crystal & symmetry & system & functional & calculated widest gap near the Fermi level [eV] & calculated gap between filled and empty levels [eV] \\
\hline
KInO$_{2}$ & R$\bar{3}$m & Si on the In site (Si$_{In}$), 1 in 7 & HSE06 hybrid DFT & 3.268 & 0.000 \\